orthorhombic Ca5Ag2Al [Fmmm] / SCAN+rVV10 / D(E) averaged from about 0.4 eV below to about 0.4 eV above EF: 0.627 states/eV per atom
monoclinic Rb4Au2O (010) [C2/m], 10.8 Å film / HISS+SOC / IP: 3.40 eV
cubic ZrNbAl4 [F-43m], neutral aluminum vacancy defect, 24-atom cell, from the pure elements / r2SCAN-L / E_form: 0.87 eV
monoclinic YScGe4 [P2/c] / r2SCAN+SOC (remark: doubtful: it includes the strain energy of another functional's geometry) / formation energy per atom: -0.45 eV atom⁻¹
tetragonal PdNiZn5 [P4/mmm], neutral nickel-on-zinc antisite (14-fold site), 28-atom cell, from the pure elements / DFT (r2SCAN) / E_form: -0.28 eV
hexagonal WRh3 [P6_3/mmc] / DFT (PBEsol) / D(E) averaged from about 0.2 eV below to about 0.2 eV above EF: 0.737 states/eV per atom
Nb4Cu3 [Cmmm], Mo substituting for Nb (15-fold site), 1 in 16 / DFT (PBEsol) / ΔE_sub: 0.42 eV
tetragonal Mg5Ni (101) [P4/mmm], 9.0 Å film / hybrid DFT (HSE06) / calculated energy band gap: 0.00 eV
palmierite-type Ba3Nb2O8 / hybrid DFT (HSE06) / calculated width of the largest electronic gap close to EF: 6.150 eV / calculated HOMO-LUMO gap: 6.150 eV
cubic Laves phase NbCr2, substitutional arsenic impurity at the chromium site, 1 in 16 / DFT (r2SCAN) / D(E) averaged from about 0.4 eV below to about 0.4 eV above EF: 0.912 states/eV per atom
Sr3Au2Ge2, thin film exposing the (001) face, about 14 Å thick (on the ordered crystal's own axes), with Ca for the outermost Sr / DFT (PBEsol) / calculated energy band gap: 0.00 eV
monoclinic BiInTeS2 [Pm] / HSE06+D3(BJ) (remark: doubtful) / hole effective mass (harmonic mean over directions): 0.509 mₑ / energy of mixing ΔE_mix (reference states: BiInS3 and BiInTe3, both in space group R3m): 45.06 meV/atom